DFT results

Ca₈As₅Se [No. 82], neutral vacant calcium site (site 1 of 2), 28-atom supercell by HSE06 hybrid DFT → DOS within ~0.4 eV of EF 0.362 states/eV per atom
K₂Rb₃AuO₂Te [No. 25] by GGA-PBEsol → volume per atom 31.5 Å3/atom
TaB₂ [No. 164], aluminum substituting for tantalum, 1 of 18 replaced by GGA-PBEsol → DOS within ~0.4 eV of EF 0.313 states/eV per atom
Hf₂NbTi₂C₅ [No. 166] by MS-B86bl → DOS within ~0.4 eV of EF 0.211 states/eV per atom
SrSn₅Te₆(010) [No. 12], film 13.5 angstroms in thickness by r2SCAN meta-GGA → surface energy per unit area 0.26 J m-2
MgPd6Ag5 [Cmmm], (010) surface, 6.0 Å film by HSE06 hybrid DFT (remark: doubtful) → DOS within ~0.2 eV of EF 0.414 states/eV per atom
Hf₆PtGe₂ [No. 157], silver substituting for platinum, 1 of 6 replaced by HSE06 hybrid DFT (remark: doubtful: it includes the strain energy of another functional's geometry) → substitution energy E_sub 3.06 eV
CePd2Ge2 [I4/mmm], neutral Ce vacancy, 25-atom cell by r2SCAN meta-GGA → DOS within ~0.4 eV of EF 0.983 states/eV per atom, spin polarisation near the Fermi level 39.76 %, cell spin magnetic moment 4.548 μB, largest on-site spin moment 0.964 μB